Calculated properties

[r²SCAN] Cs2Rb2Au2HCl [#10]: CBM effective mass = 0.66 m0
[r²SCAN] SrPbHf2S5O [#44]: CBM effective mass = 0.40 m0
[LDA] In2Al3As2Sb3 [#44]: CBM effective mass = 0.04 m0
[r²SCAN] Cd3Sn3Se5Te [#156]: CBM effective mass = 0.81 m0
[HSE06] MgHg3S2Te2 [#38]: CBM effective mass = 0.06 m0
[HSE06] In2S2Se [#44]: CBM effective mass = 0.20 m0
[optB88-vdW] KNaMg2As2 [#99]: CBM effective mass = 0.13 m0
[LAK] RbYSTe [#160]: CBM effective mass = 0.57 m0
[PBEsol] Cu2InAlTe4 [I-4]: CBM effective mass = 0.06 m0
[PBEsol] Mo3WS12 [#1]: CBM effective mass = 0.78 m0
[rev-vdW-DF2] SiGeS2Se2 [#74]: CBM effective mass = 0.29 m0
[HSE06] In3Al3Sb2As4 [#156]: CBM effective mass = 0.07 m0
[optB88-vdW] Cs2TeF4Cl2 [#139] (remark: doubtful): CBM effective mass = 2.07 m0
[HSEsol] LiRbKSb [#216]: CBM effective mass = 0.12 m0
[MGGAC] glaserite-type Cs3NaMo2O8 (remark: doubtful): CBM effective mass = 4.65 m0
[PBEsol] LiFeBr4 [I-4]: CBM effective mass = 3.47 m0
[HSEsol] GeSi3C3Sn [#8]: CBM effective mass = 0.22 m0
[PBEsol] Mg3AsCl3 [Pm-3m]: CBM effective mass = 0.33 m0
[r²SCAN+rVV10] Sn4SSeTe2 [#6]: CBM effective mass = 0.23 m0
[PBEsol] Cu2InAlO4 [#10]: CBM effective mass = 0.57 m0
[PBEsol] Be2CdSe3 [#9]: CBM effective mass = 0.19 m0
[MVS] CaTlSbBr6 [P312] (remark: doubtful): CBM effective mass = 1.24 m0
[TASK] BaCdCO3F2 [#176]: CBM effective mass = 0.58 m0
[BEEF-vdW] BiSeO [#139]: CBM effective mass = 0.29 m0
[PBEsol] Ba3Ca3Se5S [#8] (remark: doubtful): CBM effective mass = 0.39 m0
[SG4] ScBiAl2O6 [R3]: CBM effective mass = 0.58 m0
[r²SCAN] Li2MgZnAs2 [#115], 1/1 superlattice (remark: doubtful): CBM effective mass = 0.18 m0
[r²SCAN] K2Li2PtO4 [#12] (remark: doubtful): CBM effective mass = 4.70 m0
[PBEsol] BaCa2Ta2O8 [#160]: CBM effective mass = 0.45 m0
[PBEsol] KLi4NBr2 [#166]: CBM effective mass = 0.35 m0
[GAM] Ge8SSe3Te4 [#166]: CBM effective mass = 0.15 m0
[PBEsol] SrScAgSe3 [#63]: CBM effective mass = 0.72 m0